Simulation summary

We ran harmonic transition-state theory on r2SCAN+rVV10//rev-vdW-DF2 on the reaction CH2CH(C)O* → CHCH(C)O* + H* on Rh(211) (remark: the same calculation in rev-vdW-DF2 missed its lab check on barriers; the slab's lower magnetic state isn't used) and found that its decadic logarithm of the forward rate coefficient in s⁻¹ at 200 °C is 4.7, its decadic logarithm of the forward rate coefficient in s⁻¹ at 300 °C is 6.2, its decadic logarithm of the forward rate coefficient in s⁻¹ at 400 °C is 7.3 and its 300 °C reverse rate constant per site at unit coverages, log10(k/s⁻¹) is 6.4.

We ran harmonic transition-state theory on optB88-vdW//rev-vdW-DF2 on Si–O bond scission in adsorbed SiO on Ru(0001) with a Si precoverage of 15.7 × 10^14 cm⁻² (1.02 nm² cell) (remark: the same calculation in rev-vdW-DF2 missed its lab check on clean surfaces' barriers; the layer is metastable; a lower path, on which other bonds change too, may exist; no saddle was found on the path) and found that its decadic logarithm of the forward rate coefficient in s⁻¹ at 200 °C is 4.1, its decadic logarithm of the forward rate coefficient in s⁻¹ at 300 °C is 5.8, its decadic logarithm of the forward rate coefficient in s⁻¹ at 400 °C is 7.1, its 300 °C reverse rate constant per site at unit coverages, log10(k/s⁻¹) is 8.1 and its reactive sticking coefficient at 300 °C (log10) is 0.0.

When the dissociation of adsorbed MoO2Br2 into adsorbed MoOBr2 and O on H-precovered Mo(110) (5.3 H atoms per nm²) (1.12 nm² cell) is calculated with harmonic transition-state theory on optB88-vdW//rev-vdW-DF2 (remark: the same calculation in rev-vdW-DF2 missed its lab check on clean surfaces' barriers; it may split as it lands; the barrier may be too high, as the path starts above the reactants' lowest state; may be too fast, as any rise to the separated fragments isn't counted), the decadic logarithm of the forward rate coefficient in s⁻¹ at 200 °C is 6.5, the decadic logarithm of the forward rate coefficient in s⁻¹ at 300 °C is 7.7 and the decadic logarithm of the forward rate coefficient in s⁻¹ at 400 °C is 8.4.

We ran harmonic transition-state theory on r2SCAN+rVV10//rev-vdW-DF2 on the reaction SiH2N(C(CH3)(NCH(CH3)2))(CH(CH3)2)* → SiHN(C(CH3)(NCH(CH3)2))(CH(CH3)2)* + H* on Si-terminated CoSi2(111) (remark: the same calculation in rev-vdW-DF2 missed its lab check on barriers) and found that its decadic logarithm of the forward rate coefficient in s⁻¹ at 200 °C is 8.4, its decadic logarithm of the forward rate coefficient in s⁻¹ at 300 °C is 9.2, its decadic logarithm of the forward rate coefficient in s⁻¹ at 400 °C is 9.8 and its 300 °C reverse rate constant per site at unit coverages, log10(k/s⁻¹) is 6.4.